DFT results

formula, space group, theory, result, expt.
Li₄Ca(BO₃)₂, "Pnnm, #58", the RPA on formation and cohesion (on r2SCAN's orbitals), RPA atomization energy per atom 5.23 eV/atom; RPA formation energy -2.678 eV/atom, -
Li2Pd, P6/mmm, the RPA on formation and cohesion (on r2SCAN's orbitals), RPA atomization energy per atom 2.49 eV/atom; RPA formation energy -0.34 eV/atom, -
LiBeAs, "P4/nmm, #129", the RPA on formation and cohesion (on r2SCAN's orbitals), RPA atomization energy per atom 3.07 eV/atom; RPA formation energy -0.585 eV/atom, -
SrCl₂F₈, "I422, #97", the RPA on formation and cohesion (on r2SCAN's orbitals), RPA atomization energy per atom 2.33 eV/atom; RPA formation energy -1.45 eV/atom, -
CaSb₄Te₇, "P-3m1, #164", the RPA on formation and cohesion (on r2SCAN's orbitals), RPA atomization energy per atom 2.70 eV/atom; RPA formation energy -0.36 eV/atom, -
Ca₃Al₂O₆ (C3A), "I4/mmm, #139", the RPA on formation and cohesion (on r2SCAN's orbitals), RPA atomization energy per atom 5.64 eV/atom; RPA formation energy -3.29 eV/atom, "Ca3Al2O6 (cubic, Pa-3): formation enthalpy = -3589.5 kJ/mol (298 K)"
Ca4P2O, I4/mmm, the RPA on formation and cohesion (on r2SCAN's orbitals), RPA atomization energy per atom 4.04 eV/atom; RPA formation energy -1.85 eV/atom, -
AgMg2AlSe4, I-42m, the RPA on formation and cohesion (on r2SCAN's orbitals), RPA atomization energy per atom 3.43 eV/atom; RPA formation energy -1.155 eV/atom, -
NiAs-type RhBi, -, the RPA on formation and cohesion (on r2SCAN's orbitals), RPA atomization energy per atom 4.30 eV/atom; RPA formation energy -0.217 eV/atom, -
Co₂TiSi, "Fm-3m, #225", the RPA on formation and cohesion (on r2SCAN's orbitals), RPA atomization energy per atom 4.92 eV/atom, -
cubic Laves phase NaPt₂, -, the RPA on formation and cohesion (on r2SCAN's orbitals), RPA atomization energy per atom 4.39 eV/atom; RPA formation energy -0.332 eV/atom, -
BaMg₂N₂, "P-3m1, #164", the RPA on formation and cohesion (on r2SCAN's orbitals), RPA atomization energy per atom 3.55 eV/atom; RPA formation energy -0.74 eV/atom, -